Computed values

Crystal & System & Method & Remark & Thermodynamic charge-state transition energy (+1/-1) measured from the valence band top of amorphous La$_{2}$O$_{3}$ [eV] \\
\hline
an O vacancy with added Cl near the interface of amorphous La2O3 on amorphous SiO2 & 0.5 Å into the amorphous La2O3 from interface 1 & hybrid DFT (HSE06) & one site in one model; includes a wider rearrangement of the stack; its depth differs with its charge; this method missed its lab check & 3.14 \\